Calculated properties

Calculations on a (010) slab of orthorhombic Ge1 O4 Si1 [#65] (slab thickness = 12.3 Å) with PBEsol+D3 yield an ionization potential of 7.81 eV.

Calculations on an isolated sheet of monoclinic S3 Se1 Sn2 [#8] (1L) with LDA (remark: doubtful) yield an ionization potential of 6.57 eV.